1. the gas-phase protolysis SiHCl3 + HBr → SiHBrCl2 + HCl: PBE0-D3(BJ)//ωB97X-D3(BJ) (remark: the same calculation in ωB97M-V missed its lab check on activation energies) enthalpy of activation at 298 K (singlet pathway, from separated reactants) 136.8 kJ mol⁻¹
2. non-crystalline In–Ga–Zn oxide with [In]:[Ga]:[Zn] = 2:1:3, O atom (bonded to 1 In and 3 Zn at 1.88 to 2.17 Å), defect-free, quenched sample 4: LAK on r2SCAN geometries (remark: such values missed their lab check; a learned potential made the glass) nuclear quadrupole coupling constant C_Q of ¹⁷O -2.04 MHz
3. P42/nmc tetragonal ZrO₂, Ga on 12.5% of cation sites, compensating O vacancies on 3.12% of O sites, clamped to the polar phase's (111) plane at 0% biaxial strain, in its own lowest orientation, one quasi-random Zr28Ga4O62 cell: HSE06 on r2SCAN+rVV10 geometries (remark: not checked against measurements; the polar phase is strongly distorted; the tetragonal cell is distorted, and is tetragonal only on average) top of the occupied states relative to that of the polar orthorhombic Pca2_1 film, anion-aligned -0.03 eV, conduction band minimum relative to that of the polar Pca21 film (aligned at the anions) -0.03 eV
4. reaction Sc(cyclo[CCHCHCHCH])(Cp)* → Sc(Cp)* + cyclo[CCHCHCHCH]* on Sc/Si-terminated ScSi(010) (axes c < a < b): optB88-vdW//rev-vdW-DF2 (remark: the same calculation in rev-vdW-DF2 missed its lab check; a much lower path may exist; no saddle, and the path may rise further) energy of the highest point on the proposed path relative to the adsorbed reactant 2.23 eV
5. P substituting for Cu at the Σ5 (310)[001] symmetric tilt grain boundary in θ-CuAl2, 2.2 solute atoms per nm²: PBEsol + Landauer transport (remark: the same calculation in r2SCAN missed its lab check on pure metals' clean boundaries; may include another fault beside the boundary; may not be converged) increase in resistance-area product over the clean boundary 0.233 fΩ m², RA product 0.680 fΩ m², mean electron reflectance 39.4 %, specific Landauer conductance (per unit area) 0.5793 ×10¹⁵ S/m²
6. non-crystalline Ga-Zn oxide of metal composition Ga:Zn = 5:1, O atom (neighbours Ga at 1.80 Å (which has 3 O), Ga at 1.91 Å (5 O), Ga at 1.95 Å (5 O); 3.27 Å from the defect) at an O vacancy holding one H (charge 0; as H on metal; the missing O was bonded to 2 Ga and 1 Zn; nearest metals Ga at 1.6 Å, Ga at 1.9 Å, Zn at 2.3 Å, Ga at 3.0 Å and Ga at 3.3 Å): LAK on r2SCAN geometries (remark: not checked against measurements; a learned potential made the glass; this form is never the stable one in HSE06) ¹⁷O a_iso -45.4 MHz, ¹⁷O hyperfine tensor eigenvalue closest to zero -35.1 MHz, ¹⁷O hyperfine tensor eigenvalue of second-largest magnitude -35.4 MHz, principal value of A(¹⁷O) with the largest magnitude -65.7 MHz
7. reaction TiCpCl3* → TiCpCl2* + Cl* on Si-terminated C54-TiSi2(111) precovered with 8.8 Cl per nm², 1.36 nm² cell: harmonic transition-state theory on r2SCAN+rVV10//rev-vdW-DF2 (remark: the same calculation in rev-vdW-DF2 missed its lab check on clean surfaces' barriers; the layer has a lower arrangement that the search missed; the surface itself rearranges; counts from the reactant's rearranged layer; the top may be too high, as its layer is in a higher form than the reactant's; the search may have missed a lower arrangement of the layer; may include a further rebuilding of the surface; no saddle, and the path may rise further; may be too fast, as any rise to the separated fragments isn't counted) log₁₀ of the reaction probability per gas-surface collision at 300 °C, without blocking by the layer -19.7
8. amorphous In₂O₃, O atom (neighbours In at 2.12 Å (which has 6 O), In at 2.15 Å (6 O), In at 2.21 Å (6 O)), defect-free, quenched sample 5, 1 eV broadening, energy scale calibrated to ZnO's measured peak: r2SCAN with a full core hole (remark: not checked against measurements; a learned potential made the glass) O K-edge XANES peak height (absolute cross section, peak 1 of 2) 1.28 Mb, cross section at the 2nd of 2 maxima in the O K-edge NEXAFS 0.70 Mb
9. the gas-phase protolysis Rh(acac)(cod) + (CH3)2NNH2 → Rh(CH3N(CH3)NH)(cod) + Hacac, Hacac: acetylacetone (enol), acac: acetylacetonate, cod: 1,5-cyclooctadiene: PBE0-D3(BJ)//ωB97X-D3(BJ) (remark: the same calculation in ωB97M-V missed its lab check on activation energies; the saddle lies below the separated products) enthalpy of activation at 298 K (singlet pathway, from separated reactants) 75.4 kJ mol⁻¹
10. Ru(0001) with its terrace covered by 4.0 I per nm², etch step *RuI + *I → RuI2(g) (the Ru is an adatom, and takes I from the terrace), 1.01 nm² cell: RPBE//r2SCAN+rVV10 (remark: not checked against measurements; the open-shell product is less sure) energy to desorb the gaseous product from its lowest-energy adsorbed form found 3.78 eV
11. non-crystalline Ga-Zn oxide of metal composition Ga:Zn = 1:5, O atom (bonded to 2 Ga and 2 Zn; to 1 Ga and 2 Zn without the defect; 2.68 Å from the defect) at an O vacancy holding two H (charge 0; as two H on metals; the missing O was bonded to 4 Zn; nearest metals Zn at 2.0 Å, Zn at 2.1 Å, Zn at 2.4 Å, Zn at 2.8 Å and Zn at 2.9 Å): LAK on r2SCAN geometries (remark: such values missed their lab check; a learned potential made the glass; includes a lasting rearrangement of the glass) nuclear quadrupole coupling constant C_Q of ¹⁷O 1.76 MHz
12. amorphous indium tin zinc oxide (In:Sn:Zn = 4:1:1 in atomic ratio) with interstitial hydrogen, 150-atom sample no. 5: r2SCAN + transition-state theory (remark: a learned potential made the glass; the activation energy is too high, to judge by measurements on In-Ga-Zn oxides) log10(D [cm²/s]) (q = +1, T = 100 °C) -17.8, log10(D [cm²/s]) (q = +1, T = 200 °C) -14.3, log10(D [cm²/s]) (q = +1, T = 300 °C) -12.1, log10(D [cm²/s]) (q = +1, T = 400 °C) -10.5
13. clean Si(111)-2×2 with adatoms, band of the rock of GeH3 bonded to Si (mixed with the motion of the slab's own bonds; 4 modes per cell) at the reacting site after the step Ge2H6(g) → GeH3* + GeH3* (at an adatom and the nearest rest atom (bare Si and bare Si)), 1.5 nm² cell: r2SCAN+rVV10 (remark: the product may have lower forms) harmonic wavenumber of the lowest mode in the band 446 cm⁻¹, harmonic vibrational frequency of the band's highest mode 474 cm⁻¹
14. trigonal Al₃Ni₂ (space group P3̄m1), Rh in solid solution, rich limits set by the pure elements or spontaneous vacancies, ignoring other compounds: RPBE on r2SCAN geometries (remark: the same calculation in r2SCAN missed its lab check) equilibrium Ea for Ni-vacancy-assisted diffusion from the ground-state site, Ni-rich 4.39 eV, Q (V_Ni mechanism, equilibrium, Al-rich, from the most stable site) 2.90 eV
15. gaseous InMe2(dmae), name: (2-dimethylaminoethoxo)dimethylindium: binary-encounter-Bethe (BEB) theory on G0W0 levels//ωB97X-D3(BJ) (remark: not checked against measurements) Maxwellian electron-impact ionization rate coefficient at Te = 2 eV 7.7e-16 m³/s, Maxwellian electron-impact ionization rate coefficient at Te = 3 eV 5.7e-15 m³/s, Maxwellian electron-impact ionization rate coefficient at Te = 5 eV 3.5e-14 m³/s, Maxwellian electron-impact ionization rate coefficient at Te = 10 eV 1.8e-13 m³/s
16. zinc-blende BN, C_B-C_B associate, in its lowest form at each charge: HSE06 (remark: not checked against measurements) (+/0) CTL above the VBM 4.11 eV, pressure dependence of the (+1/0) level above EV, d(ET − EV)/dP 16 meV/GPa, ∂(E_CBM − ε(+1/0))/∂P -13 meV/GPa
17. gaseous pyrazine: binary-encounter-Bethe (BEB) theory on Hartree-Fock orbitals with an ωB97M-V threshold (remark: not checked against measurements) total ionization cross section at an incident electron energy of 10 eV 0.0339 Å², total ionization cross section at an incident electron energy of 12 eV 0.544 Å², total ionization cross section at an incident electron energy of 15 eV 1.56 Å²
18. β-Ga2O3 (space group C2/m), Be on Ga's site, on the Ga site with 4 O neighbours at a mean 1.84 Å, net spin 1 μB at charge 0 and 0 μB at charge -1: DD-r2SCAN (remark: such values missed their lab check) vertical emission energy for radiative capture of an electron by the defect in charge state 0 1.76 eV, vertical optical ionization energy, electron to the conduction band, initial charge state -1 5.07 eV
19. SeZn, P_Zn, charge +1, no free-carrier scattering, 1e20 defects/cm³, 300 K, relaxation-time approximation: PBEsol (partly with r2SCAN force constants) + T-matrix and Boltzmann transport (remark: the same calculation in r2SCAN missed its lab check on dopants that give free carriers; the defect's scattering is probably a little low; from a small supercell, whose images affect the defect strongly) frequency up to which the spectral thermal conductivity integrates to 50% of κ_lat 1.7 THz, cutoff phonon mean free path for 50% accumulation of κ_lat 55 nm
20. interstitial H near the interface of SiO2 on relaxed Si0.5Ge0.5(001), 1.0 Å into the amorphous SiO2 from interface 2, bonded to 1 Ge + 1 Si at charge +1, bonded to 1 Si at charge -1: TASK (remark: one site in one model; the same calculation in HSE06 missed its lab check) (+1/-1) charge transition level above the VBM of Si₀.₅Ge₀.₅ 0.41 eV
21. sixfold-coordinated site on the α-AlF₃ (011̄2) surface, reaction Al* + 3 F* + NH3(g) → Al vacancy + AlF2(NH2)(g) + HF(g) at a top Al atom (originally bonded to 6 F), 1.92 nm² cell: ωB97M-V//r2SCAN+rVV10 (remark: r2SCAN+rVV10 missed its lab check on which materials etch) overall reaction energy per atom removed 6.34 eV
22. α-PbO₂-type TiO₂ supercell of 16 formula units with 1 Ti replaced by In and another 1 by V, lowest arrangement found, stress-free, space group P1: HSE06 on r2SCAN+rVV10 geometries (remark: not checked against measurements; the α-PbO2-type cell's phonons weren't tested) calculated band gap 3.58 eV
23. hydroxylated α-cristobalite SiO₂(101) with 4.9 single silanols per nm², reaction O-Sb(OEt)2* + Se(SiMe3)2 → O-Sb(OEt)(Se(SiMe3))* + SiMe3(OEt) (ligand swap with a co-reactant; following O-H* + Sb(OEt)3 → O-Sb(OEt)2* + EtOH; the grafted Sb is bonded to one O of the surface), 1.63 nm² cell: HSE06-D3(BJ)//r2SCAN+rVV10 (remark: not checked against measurements) E_ads of the unreacted molecule (negative = bound) -0.97 eV, ΔE_rxn from the separated reactants to the separated products -0.82 eV, product-complex energy relative to the separated reactants (products adsorbed, not yet desorbed) -0.61 eV
24. W(110)/monoclinic HfO₂(010)/W(110) with an excess of 5.6 O atoms nm⁻², O atom (bonded to 3 Hf at 2.02 to 2.12 Å; 2.2 Å from the defect's centre; 3.8 Å into the monoclinic HfO2(010) from the electrode's outer plane) at an O vacancy (1.9 Å into the monoclinic HfO2(010) from the electrode's outer plane) in a stack: PBEsol ΔSCF on r2SCAN geometries (remark: atoms' shifts narrowly missed their lab check; one small model of the interface; the oxide's binding energies are probably too high) O 1s XPS peak position in binding energy (EF = 0, calibrated to one measured peak) 530.83 eV